ωB97M-V/C-PCM//B3LYP-D4 gives the aqueous cleavage of the Si-N bond of Si(NH2)3-NH2 (a cluster model of silicon nitride) by acetic acid (3 further explicit waters, etchant at 1 mol/L, associative path) (remark: this method missed its lab check; ωB97M-V's Si-N barriers are far below those from measured etch rates) an overall free-energy barrier ΔG‡ (25 °C, largest climb from the reactants or any earlier minimum) of 34.5 kJ/mol and a log10 of the Eyring rate constant per bond (s⁻¹) at 25 °C and 1 M etchant of 6.8.
rev-vdW-DF2 gives adsorbed OCHNCO on Cu(111) (remark: this method missed its lab check on binding energies) a harmonic Gibbs free energy of adsorption at 10 Pa and 200 °C of 0.49 eV, a harmonic Gibbs free energy of adsorption at 10 Pa and 300 °C of 0.76 eV and a harmonic Gibbs free energy of adsorption at 10 Pa and 400 °C of 1.04 eV.
LDA predicts that a bilayer of H-MoSTe (S-Mo-Te from the bottom) on WSe2 midway between AbA BaB and AbA CbC stacking (site letters run upward, cations lowercase and anions uppercase, layers constrained to equal in-plane lattice constants) (remark: not checked against measurements) has a total energy relative to the AbA BaB configuration of 24.63 meV per unit cell, a d_int (distance between the layers' facing atomic planes) of 3.088 angstrom and an electrostatic potential jump from the vacuum below to the vacuum above of 1282.5 mV.
transition-state theory on rev-vdW-DF2//r2SCAN+rVV10 predicts that bis(cyclopentadienyl)dihydridomolybdenum adsorbed on Cu native-oxide surrogate, Cu2O(100) with 5.6 bridging OH per square nanometer (surface cell area 1.43 nm², p = 10 Pa) (remark: not checked against measurements) has a log10 of the fractional coverage of physisorbed or chemisorbed intact molecules in equilibrium with the gas at 250 °C, not counting reactions of -5.7.
RPBE on r2SCAN geometries predicts that an excess Mo atom in non-crystalline TiB2 (relaxation started from the biggest holes in the network, averaged over sites) (remark: the same calculation in r2SCAN missed its lab check; a learned potential made the glass; the glass settled further at some sites; single hops understate the barrier to diffusion) has a smallest single-jump activation barrier of 2.40 eV and a solution energy at the transition state of the lowest-barrier hop (bulk Mo reference) of 1.73 eV.
PBEsol on r2SCAN geometries gives H interstitial at the (111) coherent twin boundary in Ir (iridium) [Fm-3m, no. 225] (remark: not checked against measurements) a segregation energy at the lowest-energy site in the fault (negative = bound) of 0.009 eV.
ωB97M-V//ωB97X-D3(BJ) gives the gas-phase ligand-exchange reaction CrO2Cl2 + Al(CH3)3 → CrO2(CH3)Cl + Al(CH3)2Cl (remark: not checked against measurements; a species has a lower, rearranged form) a reaction enthalpy ΔHr (298 K) of -99.0 kJ/mol, a reaction free energy ΔG at 100 °C and 1 bar of -102.7 kJ/mol, a reaction free energy ΔG at 200 °C and 1 bar of -104.1 kJ/mol, a reaction free energy ΔG at 300 °C and 1 bar of -105.5 kJ/mol and a reaction free energy ΔG at 400 °C and 1 bar of -106.9 kJ/mol.
TASK on r2SCAN geometries gives the I2 stacking fault on (0001) in GaN [P63mc] (under 2% compressive biaxial strain in the plane, repeated every 47 Å) (remark: not checked against measurements) a calculated bandgap narrowing of 0.055 eV, a ΔEv relative to the perfect crystal of 0.024 eV and an E_CBM − E_CBM(perfect crystal) of -0.030 eV.
PBE0-D3(BJ)//ωB97X-D3(BJ) predicts that the gas-phase dissociative ionization e⁻ + SiMe(OEt)3 → SiMe(OEt)2 + OEt⁺ (rearranged) + 2 e⁻ (remark: not checked against measurements) has a 0 K thermochemical limit for the reaction of 11.31 eV.
ωB97M-V without VV10//ωB97X-D3(BJ) gives gaseous COBr (name: bromooxocarbon) (remark: not checked against measurements) an electronic contribution to the mean static polarizability of 5.97 Å^3.
RPBE-D3//r2SCAN+rVV10 predicts that HNMe2 adsorbed on a free monolayer of MoS2, with one top S in 16 missing (coverage 0.72 per nm², intact) (remark: not checked against measurements) has an adsorption energy, negative when adsorption is favourable of -0.38 eV.
r²SCAN predicts that interstitial Co in wurtzite ZnO [P63mc] (remark: a lower state may be missing) has a number of unpaired electrons in the +3 charge state of 4, a number of unpaired electrons in the +2 charge state of 3, a number of unpaired electrons in the +1 charge state of 2, a μ_Co in the PAW sphere at defect charge state q = +3 of 2.85 μ_B, a μ_Co in the PAW sphere at defect charge state q = +2 of 2.58 μ_B and a μ_Co in the PAW sphere at defect charge state q = +1 of 1.92 μ_B.
r2SCAN-D4/SMD//B3LYP-D4 gives the aqueous cleavage of the Si-Br bond of Si(SiH3)3-Br (a cluster model of silicon after a halogen's etch) by HF (no further explicit waters, etchant at 1 mol/L, direct path with no adduct) (remark: this method missed its lab check; the change with temperature is unreliable) a log10 of the Eyring rate constant per bond (s⁻¹) at 80 °C and 1 M etchant of -9.3.
ωB97X-D3(BJ) predicts that gaseous AsO2Cl (name: chlorodioxoarsenic) has an E_ZPE of 0.208 eV.
r²SCAN predicts that an H on metal at interstitial H (charge -1) in amorphous In-Ga-Zn-O (In:Ga:Zn = 5:1:6) (remark: such values missed their lab check, which had only other elements; a learned potential made the glass; some sites include a lasting rearrangement of the glass; most sites probably have a lower form) has a ²H quadrupole coupling e²qQ/h (C_Q), average magnitude over 16 sites of 0.048 MHz, a magnitude of the ²H NQCC C_Q, lowest of 16 sites of 0.014 MHz, an unsigned quadrupolar coupling C_Q of the ²H nucleus, greatest value among 16 sites of 0.074 MHz, a 1σ dispersion in the magnitude of C_Q (e²qQ/h) for ²H over 16 sites of 0.016 MHz, a size of the quadrupole coupling C_Q of ²H (mean over the 6 sites where it's bonded to 1 In and 1 Zn) of 0.053 MHz and a size of the quadrupole coupling C_Q of ²H (mean over the 4 sites where it's bonded to 2 Zn) of 0.047 MHz.
r²SCAN gives Al-site Ru at the commensurate RuAl(110)/TaN(0001) heterointerface, with TaN in the WC structure type and Ta-terminated (single antisite per 1.51 nm², domain-matched 6:10 in surface cells, rotated 24.7°, residual strain of 1.6% and -0.5% in the TaN) (remark: this method missed its lab check; an idealized interface, with no sites tried inside the TaN; the host has moments that may be an artifact; may not be fully relaxed; the conductor would break within itself first) a work-of-separation change per antisite atom, Rice–Wang, RuAl fracture surface (embrittling if negative) of 0.58 eV and a work-of-separation change per unit area with the antisite atom on the RuAl fracture surface of 0.06 J/m².
rev-vdW-DF2 gives SiH on Si-terminated NiSi2(111) (remark: this method missed its lab check) an energy of formation from SiH4(g) and H2(g) of -0.13 eV.
GGA-PBEsol gives wurtzite AlN with Zn on 16.7% of the cation sites and Ti on 16.7% of the cation sites ((0001) film at -3% biaxial strain, one quasi-random Al32Zn8Ti8N48 cell) (remark: not checked against measurements) a piezoelectrically stiffened longitudinal sound velocity along the c axis of 9.57 km/s.
r²SCAN predicts that a substitutional tantalum impurity at the lithium site in ferroelectric lithium metaniobate has a dNN(Ta–O) at q = +4 of 1.93 angstrom, a distance of the Ta atom from the lattice site, charge +4 of 0.02 angstrom, a dNN(Ta–O) at q = +3 of 1.93 angstrom, a distance of the Ta atom from the lattice site, charge +3 of 0.05 angstrom, a dNN(Ta–O) at q = +2 of 2.00 angstrom and a distance of the Ta atom from the lattice site, charge +2 of 1.64 angstrom.
B2GP-PLYP-D3(BJ)//ωB97X-D3(BJ) gives the gas-phase dissociation Hthd → (CH3)3CC(O)CHC(OH)C(CH2)(CH3)2 + H (parent molecule: 2,2,6,6-tetramethyl-3,5-heptanedione (enol)) (remark: not checked against measurements) a bond strength (BDE, 0 K) of 4.25 eV.
rev-vdW-DF2 gives the reaction Mo(PhEt)2* → Mo(cyclo[C(CHCH3)CHCHCHCHCH])(PhEt)* + H* on Mo(110) precovered with 9.1 H per nm² (1.75 nm² cell, PhEt: ethylbenzene) (remark: this method missed its lab check on clean surfaces' barriers) a forward activation barrier from the adsorbed reactant of 0.28 eV and a coverage-induced shift of the transition-state energy from its clean-surface value, both relative to the gas phase of 0.19 eV.
optB86b-vdW predicts that the AbC/AcB structure of antiparallel (AP) bilayer PtS2 (registry given bottom first, anions in caps) (remark: not checked against measurements; sensitive to the choice of valence shells) has a d_int (distance between the layers' facing atomic planes) of 2.807 angstrom.
ωB97M-V/C-PCM//B3LYP-D4 gives the aqueous cleavage of the Si-H bond of Si-H at a corner of a ten-atom cage cut from silicon and capped with H, as on a (111) face (a cluster model of silicon) by HF2⁻ (3 further explicit waters, etchant at 1 mol/L, associative path) (remark: this method missed its lab check; the change with temperature is unreliable) a log10 of the Eyring rate constant per bond (s⁻¹) at 80 °C and 1 M etchant of -7.5.
HSE gives Cl on O's site in a stack of amorphous Al2O3 between TaN(001) electrodes with 4.8 more O per nm² (2.0 Å from the electrode's outer plane at interface 1, at a site bonded to 2 Al + 1 Ta, 8.0×10¹³ per cm²) (remark: one site in one model; not checked against measurements) a formation energy with EF at the electrode Fermi level, relative to Cl2 and O2 molecules of 3.56 eV.
r2SCAN+rVV10 predicts that cubic zinc-blende Ga0.75Sc0.25N with 12.5% of the cations substituted by Gd (zero pressure, one Ga30Sc12Gd6N48 SQS) has an average effective coordination number of N of 3.8 and an average bond distance of N to its bonded neighbors of 2.012 angstrom.
ωB97M-V/SMD//B3LYP-D4 predicts that the third transition state in the aqueous cleavage of the Ge-O bond of Ge(OH)2F-OSiH3 (a cluster model of SiGe's oxide) by HF2⁻ (3 further explicit waters, etchant at 1 mol/L, associative path; at this point: H transfer) has a WBI of the Ge–O bond to the leaving group of 0.43, an IAO net charge q(Ge) of the central atom of 1.79 e and an IAO partial charge of the leaving oxygen atom of -0.89 e.
HSE predicts that an oxygen monovacancy in cubic yttrium sesquioxide [Ia-3, no. 206] (global-minimum configuration found for each charge state) (remark: not checked against measurements) has a relaxation volume in charge state +2 with the Fermi level at the valence band maximum of 3.3 Å^3, a trace of the relaxation volume tensor for q = +2, EF at the CBM of 12.6 Å^3, a min. slope of formation energy vs. (001) biaxial tensile strain across orientational variants of the defect, q = +2, EF = VBM of -37 meV/%, a biaxial strain coefficient of the defect formation energy ((001) plane, tensile positive), highest value over all orientations, charge state +2, Fermi energy at the valence-band edge of -26 meV/%, a strain derivative of the defect formation energy for uniaxial stress along [110] (tensile strain positive), charge state +2, EF at the VBM, minimum over defect orientations of -36 meV/% and a max ∂E_form/∂ε for [110] uniaxial stress, tension positive, maximum taken over orientations, charge state q = +2, εF = VBM of 11 meV/%.
ωB97M-V/SMD//B3LYP-D4 gives the second transition state in the aqueous cleavage of the Si-O bond of Si(CH3)2F-OSiH3 (a cluster model of a low-k organosilicate) by water (3 further explicit waters, in pure water, associative path; at this point: Si-O breaks and H transfer) a WBI of the Si–O bond to the leaving group of 0.38, an IAO net charge q(Si) of the central atom of 1.71 e and an IAO partial charge of the leaving oxygen atom of -0.96 e.
LDA gives the zinc blende phase of Ga0.75Sc0.25N with 2.08% of the cations and 2.08% of the N atoms removed to form compensating vacancies (zero pressure, one Ga35Sc12N47 SQS) (remark: not checked against measurements) an energy referenced to the wurtzite polymorph of 63.0 meV per formula unit.
r²SCAN gives the fluorine-aluminum pair (F(i)–Al(Ga)) in InGaZnO4 (indium gallium zinc oxide) [P2/m, no. 10] (row-ordered Ga/Zn, charge state -1) (remark: such values missed their lab check) an O 1s ΔBE (initial state, defective minus perfect crystal, 2-atom average at 1.9 Å from the defect center) of -1.23 eV, an O 1s binding energy shift relative to defect-free bulk in the initial-state approximation (single atom 2.0 Å from the defect centre) of -0.61 eV, an O 1s binding energy shift relative to defect-free bulk in the initial-state approximation (single atom 2.5 Å from the defect centre) of -0.54 eV, an O 1s binding energy shift relative to defect-free bulk in the initial-state approximation (single atom 2.8 Å from the defect centre) of -0.60 eV, an O 1s binding energy shift from the defect-free crystal in the initial-state approximation, for one atom 3.1 Å from the defect centre (lower value of 2 site types at this distance) of -0.82 eV and an initial-state ΔEB(O 1s) w.r.t. perfect crystal (avg. of 2 atoms at r = 3.1 Å from defect center, higher-valued of 2 site types at this r) of -0.39 eV.
LDA predicts that Y-doped rutile TiO2 with 1 Y replacing Ti and 1 interstitial H per 8 formula units (most stable ordering identified (P1), optimized at zero stress, undistorted rutile axes labeled so that a ≤ b) (remark: the same calculation in PBEsol on the r2SCAN+rVV10 structure missed its lab check) has an electronic contribution to the permittivity along a of 6.38, a high-frequency dielectric constant along b of 6.44 and an ε^∞_cc of 7.20.
HSE gives a substitutional titanium impurity at the hafnium site in ferroelectric orthorhombic hafnium(IV) oxide (total magnetic moment 1 μB for q = +1 and 0 μB for q = 0) (remark: the same atoms are lower as another defect; such values missed their lab check) a 1D effective phonon energy ħΩ, charge +1, +1/0 CCD of 29 meV, a Franck–Condon energy EFC in final charge state 0, from the ground-state geometry of initial charge state +1 of 1.51 eV, a Huang-Rhys parameter for charge state 0, from the relaxed geometry of charge state +1 of 41, a 1D effective phonon energy ħΩ, charge 0, +1/0 CCD of 33 meV and an emission linewidth at 0 K for electron capture by the +1 charge state of 0.61 eV.